[PBE0-D3(BJ)] gas-phase reaction NbF4(NiPr2) → NbF4 + NiPr2 (remark: not checked against measurements): enthalpy of bond dissociation at 298 K = 292.3 kJ/mol, reaction entropy at a temperature of 298 K and a pressure of 1 bar = 198 J/(mol K)
[ωB97M(2)//PBE0-D3(BJ)] gas-phase reaction CoCp(CO)(py) → CoCp(py) + CO, py: pyridine (remark: this method missed its lab check; a ground state's spin is unsure): enthalpy of bond dissociation at 298 K = 123.1 kJ/mol
[ωB97M(2)//PBE0-D3(BJ)] gas-phase reaction Ge(NMe2)(OiPr)3 → Ge(NMe2)(OiPr)2 + OiPr (remark: not checked against measurements): enthalpy of bond dissociation at 298 K = 393.2 kJ/mol
[ωB97M-V//PBE0-D3(BJ)] gas-phase reaction BMe2(SiH3) → BMe2 + SiH3 (remark: not checked against measurements): enthalpy of bond dissociation at 298 K = 357.6 kJ/mol, ΔrG (298 K, 1 bar) = 312 kJ/mol, ΔrG (500 K, 1 bar) = 280 kJ/mol, ΔrG (700 K, 1 bar) = 249 kJ/mol
[ωB97M-V//PBE0-D3(BJ)] gas-phase reaction HfCl4(OH2) → HfCl4 + H2O (remark: not checked against measurements): enthalpy of bond dissociation at 298 K = 64.0 kJ/mol, ΔrG (298 K, 1 bar) = 28 kJ/mol, ΔrG (500 K, 1 bar) = 3 kJ/mol, ΔrG (700 K, 1 bar) = -20 kJ/mol
[ωB97M-V//PBE0-D3(BJ)] gas-phase reaction AlCl2(NH2) → AlCl(NH2) + Cl (remark: not checked against measurements): enthalpy of bond dissociation at 298 K = 504.7 kJ/mol, ΔrG (298 K, 1 bar) = 463 kJ/mol, ΔrG (500 K, 1 bar) = 435 kJ/mol, ΔrG (700 K, 1 bar) = 407 kJ/mol
[r2SCAN-D4//PBE0-D3(BJ)] gas-phase reaction W(vtms)(CO)5 → W(vtms)(CO)4 + CO, vtms: vinyltrimethylsilane (remark: this method missed its lab check): enthalpy of bond dissociation at 298 K = 147.8 kJ/mol
[CCSD(T)//PBE0-D3(BJ)] gas-phase reaction SiCl3(NH2) → SiCl2(NH2) + Cl: enthalpy of bond dissociation at 298 K = 460.1 kJ/mol
[PBE0-D3(BJ)] gas-phase reaction TaF4(NEt2) → TaF3(NEt2) + F: enthalpy of bond dissociation at 298 K = 568.4 kJ/mol, reaction entropy at a temperature of 298 K and a pressure of 1 bar = 147 J/(mol K)
[CCSD(T)//PBE0-D3(BJ)] the gas-phase reaction HfF4(NCMe) → HfF4 + MeCN, NCMe: acetonitrile (remark: not checked against measurements): enthalpy of bond dissociation at 298 K = 75.8 kJ/mol
[CCSD(T)//PBE0-D3(BJ)] gas-phase reaction Ti(OMe)4(PMe3) → Ti(OMe)4 + PMe3 (remark: not checked against measurements): enthalpy of bond dissociation at 298 K = 41.1 kJ/mol
[PBE0-D3(BJ)] gas-phase reaction TaI2 → TaI + I (remark: a ground state's spin is unsure; spin-orbit coupling is treated only roughly): enthalpy of bond dissociation at 298 K = 397.5 kJ/mol, reaction entropy at a temperature of 298 K and a pressure of 1 bar = 119 J/(mol K)
[r2SCAN-D4//PBE0-D3(BJ)] gas-phase reaction AlMe2Br → AlMeBr + Me (remark: not checked against measurements): enthalpy of bond dissociation at 298 K = 317.1 kJ/mol
[ωB97M-V//PBE0-D3(BJ)] gas-phase reaction RuF → Ru + F (remark: not checked against measurements; unsure, as CCSD(T) disagrees; spin-orbit coupling is treated only roughly): enthalpy of bond dissociation at 298 K = 428.2 kJ/mol, ΔrG (298 K, 1 bar) = 397 kJ/mol, ΔrG (500 K, 1 bar) = 375 kJ/mol, ΔrG (700 K, 1 bar) = 353 kJ/mol
[ωB97M-V//PBE0-D3(BJ)] gas-phase reaction NFCl2 → NFCl + Cl (remark: not checked against measurements): enthalpy of bond dissociation at 298 K = 151.1 kJ/mol, ΔrG (298 K, 1 bar) = 110 kJ/mol, ΔrG (500 K, 1 bar) = 82 kJ/mol, ΔrG (700 K, 1 bar) = 54 kJ/mol
[ωB97M(2)//PBE0-D3(BJ)] the gas-phase reaction Ta(NtBu)F3 → Ta(NtBu)F2 + F: enthalpy of bond dissociation at 298 K = 620.0 kJ/mol